First-principles data

MoIr (Pmma), on the lattice of NbIr by DFT (LDA) => DOS near EF (about ±0.4 eV) 0.743 states/eV per atom
zinc monoxide, +1.2% biaxial strain in the (10-10) plane by r2SCANh => computed band gap Eg 2.04 eV [experiment: unstrained ZnO (P63mc): band gap 3.35 eV (300 K)]